Calculated properties

r2SCAN+rVV10 predicts that Cd$_{14}$SiTe$_{16}$ (No. 121) has a bulk modulus of 35 GPa. r²SCAN predicts that Bi$_{2}$O$_{5}$ (No. 15) has a net magnetic moment of 0.00 μB per atom. HSE gives TaAlO$_{4}$ (No. 13) a theoretical band gap of 5.31 eV. r2SCAN+rVV10 gives TiSeS (No. 11) a volume of 21.1 Å³ per atom.